r²SCAN gives ScMg2Au8 [C2/m] a ρλ product along the least favorable axis of 17.6 ×10⁻¹⁶ Ω m².
r²SCAN predicts that Sc$_2$RhAl$_3$ [#166] has a ρλ product along the least favorable axis of 14.1 ×10⁻¹⁶ Ω m².
r²SCAN predicts that NbCoAl [#189] has a ρλ product along the least favorable axis of 106 ×10⁻¹⁶ Ω m² and a current spin polarization of 17 %.
r²SCAN gives Ti$_6$GaAl [#187] a ρλ product along the least favorable axis of 64.7 ×10⁻¹⁶ Ω m² and a current spin polarization of 4 %.
r²SCAN predicts that ScMg$_2$HfPd$_4$ [#166] has a ρλ product along the least favorable axis of 9.26 ×10⁻¹⁶ Ω m².
r²SCAN predicts that Pd$_2$PtAu$_2$ [#166] has a ρλ product along the least favorable axis of 17.2 ×10⁻¹⁶ Ω m².
r²SCAN predicts that Sr$_6$Au$_2$O [#14] has a ρλ product along the least favorable axis of 47.4 ×10⁻¹⁶ Ω m².
r²SCAN gives BaAgAl$_2$ [#166] a ρλ product along the least favorable axis of 34.3 ×10⁻¹⁶ Ω m² and a current spin polarization of -9 %.
r²SCAN predicts that LaIrCN [#129] has a ρλ product along the least favorable axis of 18.9 ×10⁻¹⁶ Ω m².
r²SCAN gives CaRh$_2$GaSn [#129] a ρλ product along the least favorable axis of 23.4 ×10⁻¹⁶ Ω m².
r²SCAN+rVV10 gives YSnBi$_2$ [#123] a ρλ product along the least favorable axis of 17.9 ×10⁻¹⁶ Ω m².
r²SCAN gives LaVSi [#129] a ρλ product along the least favorable axis of 51.1 ×10⁻¹⁶ Ω m².
r²SCAN predicts that Mg$_4$In$_2$Ga$_3$ [#12] has a ρλ product along the least favorable axis of 10.9 ×10⁻¹⁶ Ω m².
r²SCAN gives ZrPdGa$_2$ [#123] a ρλ product along the least favorable axis of 12.2 ×10⁻¹⁶ Ω m².
r²SCAN gives Mg$_4$In$_4$Sn$_5$ [#87] a ρλ product along the least favorable axis of 13.0 ×10⁻¹⁶ Ω m².
r²SCAN predicts that Ba$_2$LaRh$_4$Sb$_3$ [#115] has a ρλ product along the least favorable axis of 66.9 ×10⁻¹⁶ Ω m² and a current spin polarization of 34 %.
r²SCAN predicts that TaCo4Zn3 [I4/mmm] has a ρλ product along the least favorable axis of 39.7 ×10⁻¹⁶ Ω m².
r²SCAN gives Sc2ZrCo [Pnma] a ρλ product along the least favorable axis of 31.0 ×10⁻¹⁶ Ω m².
r²SCAN predicts that Nb$_4$GaSnC$_2$ [#187] has a ρλ product along the least favorable axis of 40.8 ×10⁻¹⁶ Ω m².
r²SCAN gives Ti8Al2C3N3 [P-3m1] a ρλ product along the least favorable axis of 39.6 ×10⁻¹⁶ Ω m².
r²SCAN predicts that HfPd$_4$Zn$_2$Sn [#123] has a ρλ product along the least favorable axis of 14.5 ×10⁻¹⁶ Ω m².
r²SCAN gives Y$_3$Ag$_2$Ga$_4$ [#12] a ρλ product along the least favorable axis of 32.4 ×10⁻¹⁶ Ω m².
r²SCAN predicts that Ti$_6$SiBi$_2$ [#189] has a ρλ product along the least favorable axis of 53.8 ×10⁻¹⁶ Ω m².
r²SCAN predicts that La5CuGa4 [P4/mmm] has a ρλ product along the least favorable axis of 31.9 ×10⁻¹⁶ Ω m².
r²SCAN gives BaPd$_2$GeAs [#139] a ρλ product along the least favorable axis of 44.4 ×10⁻¹⁶ Ω m².
r²SCAN predicts that Na$_3$Y$_2$MnSe$_6$ [#12] has a ρλ product along the least favorable axis of 557 ×10⁻¹⁶ Ω m² and a current spin polarization of 100 %.
r²SCAN predicts that La$_2$FePtSi$_4$ [#38] has a ρλ product along the least favorable axis of 32.5 ×10⁻¹⁶ Ω m².
r²SCAN gives MgCoSi [P4/nmm] a ρλ product along the least favorable axis of 13.5 ×10⁻¹⁶ Ω m².
r²SCAN predicts that YScZn$_{17}$ [#160] has a ρλ product along the least favorable axis of 20.3 ×10⁻¹⁶ Ω m².
r²SCAN predicts that MgAu$_6$In [#38] has a ρλ product along the least favorable axis of 13.1 ×10⁻¹⁶ Ω m².
r²SCAN+rVV10 predicts that BaCuBiAs [#129] has a ρλ product along the least favorable axis of 420 ×10⁻¹⁶ Ω m².
r²SCAN predicts that NiPtSi$_2$ [#99] has a ρλ product along the least favorable axis of 20.4 ×10⁻¹⁶ Ω m².